Computed values

crystal & symmetry & case & functional & remark & isotropic principal value of the elastic dipole (positive if it expands the crystal) (charge 0) [eV] \\
\hline
diamond cubic Si & Fd-3m & interstitial Mg, in its lowest form at each charge & r2SCAN & unreliable, as a carrier is only weakly bound & 6.1 \\